DFT results

At the PBEsol+DMFT level, Sn incorporated on the In sublattice in Mg2RuIn in P6_3/mmc, No. 194 (1 in every 8 substituted) shows a largest lasting moment of a d shell in the paramagnet of 0.101 μB and a largest instantaneous moment of a d shell of 1.345 μB. According to PBEsol+DMFT, the (100) surface of CrRh2Co in I4/mmm, No. 139 (7.4 Å slab) has a largest lasting moment of a d shell in the paramagnet of 4.110 μB and a largest instantaneous moment of a d shell of 4.243 μB. According to PBEsol+DMFT, MnIr2Ni6 in P-1 (remark: not the ground state) has a largest lasting moment of a d shell in the paramagnet of 3.260 μB and a largest instantaneous moment of a d shell of 3.489 μB. According to PBEsol+DMFT, TiAgZnIn in P4mm, No. 99 has a largest lasting moment of a d shell in the paramagnet of 0.453 μB, a largest instantaneous moment of a d shell of 1.741 μB and a mass enhancement of the quasiparticles of 1.377. At the PBEsol+DMFT level, CaNiAsN in P4/nmm, No. 129 shows a largest lasting moment of a d shell in the paramagnet of 0.026 μB, a largest instantaneous moment of a d shell of 0.797 μB and a mass enhancement of the quasiparticles of 1.055. At the PBEsol+DMFT level, the (10-10) surface of Ti5Co in P6_3/mmc, No. 194 (9.4 Å slab) shows a largest lasting moment of a d shell in the paramagnet of 0.338 μB, a largest instantaneous moment of a d shell of 1.705 μB and a mass enhancement of the quasiparticles of 1.244. According to PBEsol+DMFT, the (001) surface of SrMnZrN3 in P21/m (14.6 Å film) has a largest lasting moment of a d shell in the paramagnet of 1.885 μB and a largest instantaneous moment of a d shell of 2.567 μB. According to PBEsol+DMFT, Cu2SiSe4 in I-42m, No. 121 has a largest lasting moment of a d shell in the paramagnet of 0.024 μB, a largest instantaneous moment of a d shell of 0.434 μB and a mass enhancement of the quasiparticles of 1.010. At the PBEsol+DMFT level, the (001) surface of Ni4InSn6 in I-42m, No. 121 (4.7 Å slab) shows a largest lasting moment of a d shell in the paramagnet of 0.048 μB, a largest instantaneous moment of a d shell of 0.959 μB and a mass enhancement of the quasiparticles of 1.173. According to PBEsol+DMFT, the (100) surface of ScNiCu in Cmcm, No. 63 (5.9 Å slab) has a largest lasting moment of a d shell in the paramagnet of 0.025 μB, a largest instantaneous moment of a d shell of 0.975 μB and a mass enhancement of the quasiparticles of 1.069. At the PBEsol+DMFT level, Sr2MnWO6 in P2_1/c, No. 14 (remark: not the ground state) shows a largest lasting moment of a d shell in the paramagnet of 4.783 μB and a largest instantaneous moment of a d shell of 4.805 μB. At the PBEsol+DMFT level, the (101) surface of PdNiSn4 in P4/mmm (3.7 Å film) shows a largest lasting moment of a d shell in the paramagnet of 0.084 μB, a largest instantaneous moment of a d shell of 0.969 μB and a mass enhancement of the quasiparticles of 1.106. At the PBEsol+DMFT level, the (100) surface of CrFe3Ir4 in I4/mmm, No. 139 (7.5 Å slab) shows a largest lasting moment of a d shell in the paramagnet of 2.299 μB and a largest instantaneous moment of a d shell of 2.639 μB. At the PBEsol+DMFT level, a neutral Fe-on-Al antisite defect in La2FeAlO6 in R-3, No. 148 (40 atoms per supercell) (remark: not the ground state) shows a largest lasting moment of a d shell in the paramagnet of 4.676 μB and a largest instantaneous moment of a d shell of 4.705 μB. According to PBEsol+DMFT, the neutral O interstitial in TaCrP in P31m, No. 157 (27 atoms per supercell) has a largest lasting moment of a d shell in the paramagnet of 0.513 μB and a largest instantaneous moment of a d shell of 2.008 μB. According to PBEsol+DMFT, Rb2KRhCl6 in P-3m1, No. 164 has a largest lasting moment of a d shell in the paramagnet of 0.013 μB and a largest instantaneous moment of a d shell of 1.083 μB. According to PBEsol+DMFT, V3WB8 in P6/mmm, No. 191 has a largest lasting moment of a d shell in the paramagnet of 0.176 μB, a largest instantaneous moment of a d shell of 1.783 μB and a mass enhancement of the quasiparticles of 1.192. According to PBEsol+DMFT, Br incorporated on the S sublattice (site 3 of 3) in La3TiAlS7 in P6_3, No. 173 (1 in every 14 substituted) has a largest lasting moment of a d shell in the paramagnet of 1.801 μB and a largest instantaneous moment of a d shell of 2.149 μB. According to PBEsol+DMFT, Ga incorporated on the Mo sublattice in MoVSe2Te2 in P3m1, No. 156 (1 in every 4 substituted) has a largest lasting moment of a d shell in the paramagnet of 0.769 μB and a largest instantaneous moment of a d shell of 1.982 μB. At the PBEsol+DMFT level, FePd3Pt in Cm, No. 8 shows a largest lasting moment of a d shell in the paramagnet of 2.981 μB and a largest instantaneous moment of a d shell of 3.095 μB. According to PBEsol+DMFT, MnPt3 in P6_3/mmc, No. 194 has a largest lasting moment of a d shell in the paramagnet of 3.881 μB and a largest instantaneous moment of a d shell of 3.999 μB. According to PBEsol+DMFT, the (100) surface of lanthanum titanium trioxide (LaTiO3) in C2/m, No. 12 (13.1 Å slab) has a largest lasting moment of a d shell in the paramagnet of 0.159 μB, a largest instantaneous moment of a d shell of 1.276 μB and a mass enhancement of the quasiparticles of 1.247. At the PBEsol+DMFT level, the (101) surface of ScMn2Ga4 in I4/mmm, No. 139 (4.0 Å slab) shows a largest lasting moment of a d shell in the paramagnet of 3.725 μB and a largest instantaneous moment of a d shell of 3.839 μB. According to PBEsol+DMFT, a (10-10) film of CoSn (around 10 Å in thickness) has a largest lasting moment of a d shell in the paramagnet of 0.329 μB, a largest instantaneous moment of a d shell of 1.406 μB and a mass enhancement of the quasiparticles of 1.579. At the PBEsol+DMFT level, Hf3PdCu2Zn3 in P-62m, No. 189 shows a largest lasting moment of a d shell in the paramagnet of 0.006 μB, a largest instantaneous moment of a d shell of 0.700 μB and a mass enhancement of the quasiparticles of 1.001. At the PBEsol+DMFT level, Mn incorporated on the Ta sublattice (site 3 of 3) in HfTa5C6 in C2/m, No. 12 (1 in every 15 substituted) shows a largest lasting moment of a d shell in the paramagnet of 2.472 μB and a largest instantaneous moment of a d shell of 2.945 μB. According to PBEsol+DMFT, the (110) surface of Fe2Co2Ni in I4mm, No. 107 (5.2 Å slab) has a largest lasting moment of a d shell in the paramagnet of 2.711 μB and a largest instantaneous moment of a d shell of 2.862 μB. At the PBEsol+DMFT level, Os incorporated on the Fe sublattice in ScMnFe4 in F-43m, No. 216 (1 in every 16 substituted) shows a largest lasting moment of a d shell in the paramagnet of 3.689 μB and a largest instantaneous moment of a d shell of 3.820 μB. According to PBEsol+DMFT, WMoRhCo5 in Amm2, No. 38 has a largest lasting moment of a d shell in the paramagnet of 0.274 μB, a largest instantaneous moment of a d shell of 1.771 μB and a mass enhancement of the quasiparticles of 1.512. According to PBEsol+DMFT, a sheet of MgV2Cl6 in C2/m, No. 12 (thickness 1 layer) (remark: not the ground state) has a largest lasting moment of a d shell in the paramagnet of 2.971 μB and a largest instantaneous moment of a d shell of 3.046 μB. According to PBEsol+DMFT, Zn incorporated on the Si sublattice in C40 chromium disilicide (1 in every 18 substituted) has a largest lasting moment of a d shell in the paramagnet of 0.248 μB and a largest instantaneous moment of a d shell of 1.858 μB. According to PBEsol+DMFT, As incorporated on the In sublattice in Ti2InN MAX phase (12.5% As doping) has a largest lasting moment of a d shell in the paramagnet of 0.132 μB and a largest instantaneous moment of a d shell of 1.569 μB.